First-principles data

C12H13Cl3O in P21, No. 4 by r²SCAN+rVV10 → 2p orbital population per C atom (occupied states) 2.8, normalized first moment of the occupied C 2p projected density of states about the VBM -4.26 eV, 1s orbital population per H atom (occupied states) 0.7, normalized first moment of the occupied H 1s projected density of states about the VBM -4.73 eV, 2p orbital population per O atom (occupied states) 4.6, normalized first moment of the occupied O 2p projected density of states about the VBM -2.96 eV